InNb3O9 (P21)
functional: DFT-r2SCAN
powder d: 3.02 pm/V
largest d with pump and harmonic polarised alike: 5.13 pm/V
Miller ratio: 0.035 pm/V

Y2WO6 (P212121)
functional: DFT-r2SCAN
powder d: 0.51 pm/V
largest d with pump and harmonic polarised alike: 0.69 pm/V
Miller ratio: 0.014 pm/V

Na<sub>2</sub>AgAs (Cmcm, #63)
functional: DFT-r2SCAN
powder d: 0.00 pm/V
largest d with pump and harmonic polarised alike: 0.00 pm/V

Ba<sub>2</sub>CaBi<sub>2</sub> (Cmc2<sub>1</sub>, #36)
functional: DFT-r2SCAN
powder d: 20.8 pm/V
largest d with pump and harmonic polarised alike: 34.2 pm/V
Miller ratio: 0.050 pm/V

AgCuGa<sub>2</sub>O<sub>4</sub> (P-6m2, #187)
functional: DFT-r2SCAN
powder d: 1.80 pm/V
largest d with pump and harmonic polarised alike: 2.60 pm/V
Miller ratio: 0.019 pm/V

C<sub>5</sub>H<sub>9</sub>N<sub>2</sub>O<sub>8</sub>Y (C222<sub>1</sub>, #20)
functional: DFT-r2SCAN
powder d: 0.25 pm/V
largest d with pump and harmonic polarised alike: 0.34 pm/V
Miller ratio: 0.076 pm/V

Mg3GeTe4 (I-42m)
functional: DFT-r2SCAN
powder d: 4.09 pm/V
largest d with pump and harmonic polarised alike: 5.59 pm/V
Miller ratio: 0.024 pm/V

Ag<sub>2</sub>CuPS<sub>4</sub> (I-4, #82)
functional: DFT-r2SCAN
powder d: 25.5 pm/V
largest d with pump and harmonic polarised alike: 34.9 pm/V
Miller ratio: 0.100 pm/V

LaPdBi (F-43m)
functional: DFT-r2SCAN
powder d: 458 pm/V
largest d with pump and harmonic polarised alike: 626 pm/V
refractive index: 4.349
Miller ratio: 0.080 pm/V

W<sub>3</sub>Te<sub>2</sub>Se<sub>4</sub> (P-6m2, #187)
functional: DFT-r2SCAN
powder d: 12.3 pm/V
largest d with pump and harmonic polarised alike: 17.8 pm/V
Miller ratio: 0.008 pm/V

Cu4Ga3AlSe8 (P1)
functional: DFT-r2SCAN
powder d: 39.3 pm/V
largest d with pump and harmonic polarised alike: 54.8 pm/V
Miller ratio: 0.084 pm/V

BeSeO<sub>3</sub>·H<sub>2</sub>O (P2<sub>1</sub>2<sub>1</sub>2<sub>1</sub>, #19)
functional: DFT-r2SCAN
powder d: 0.09 pm/V
largest d with pump and harmonic polarised alike: 0.13 pm/V
Miller ratio: 0.016 pm/V

Al<sub>2</sub>Se<sub>3</sub> (Cc, #9)
functional: DFT-r2SCAN
powder d: 12.6 pm/V
largest d with pump and harmonic polarised alike: 19.1 pm/V
Miller ratio: 0.138 pm/V

Pb7Br2F12 (P-6)
functional: DFT-r2SCAN
powder d: 0.33 pm/V
largest d with pump and harmonic polarised alike: 0.48 pm/V
Miller ratio: 0.014 pm/V

Mg4HgS5 (R3m)
functional: DFT-r2SCAN
powder d: 8.06 pm/V
largest d with pump and harmonic polarised alike: 12.1 pm/V
Miller ratio: 0.193 pm/V

SrV<sub>2</sub>F<sub>12</sub> (P-4m2, #115)
functional: DFT-r2SCAN
powder d: 0.35 pm/V
largest d with pump and harmonic polarised alike: 0.48 pm/V
Miller ratio: 0.154 pm/V

CuBSeS (Cc, #9)
functional: DFT-r2SCAN
powder d: 10.1 pm/V
largest d with pump and harmonic polarised alike: 18.5 pm/V
Miller ratio: 0.025 pm/V

Hf3SiO8 (I-42m)
functional: DFT-r2SCAN
powder d: 2.16 pm/V
largest d with pump and harmonic polarised alike: 2.95 pm/V
Miller ratio: 0.057 pm/V

Er<sub>3</sub>CuSnS<sub>7</sub> (P6<sub>3</sub>, #173)
functional: DFT-r2SCAN
powder d: 4.73 pm/V
largest d with pump and harmonic polarised alike: 5.69 pm/V
Miller ratio: 0.020 pm/V

Ba<sub>3</sub>SrMo<sub>4</sub>O<sub>16</sub> (P1, #1)
functional: DFT-r2SCAN
powder d: 0.17 pm/V
largest d with pump and harmonic polarised alike: 0.25 pm/V
Miller ratio: 0.012 pm/V

ordered RuSe<sub>0.5</sub>S<sub>1.5</sub> (P2<sub>1</sub>, #4)
functional: DFT-r2SCAN
powder d: 7.10 pm/V
largest d with pump and harmonic polarised alike: 12.0 pm/V
Miller ratio: 0.003 pm/V

ordered Rb₀.₅Li₀.₅BH₄ (Cmc2₁, No. 36)
functional: DFT-r2SCAN
powder d: 0.16 pm/V
largest d with pump and harmonic polarised alike: 0.22 pm/V
Miller ratio: 0.053 pm/V

Ba<sub>2</sub>Si<sub>5</sub>N<sub>8</sub> (Pmn2<sub>1</sub>, #31)
functional: DFT-r2SCAN
powder d: 1.95 pm/V
largest d with pump and harmonic polarised alike: 2.81 pm/V
Miller ratio: 0.042 pm/V

CsIO<sub>3</sub> (R3m, #160)
functional: DFT-r2SCAN
powder d: 5.73 pm/V
largest d with pump and harmonic polarised alike: 7.75 pm/V
Miller ratio: 0.545 pm/V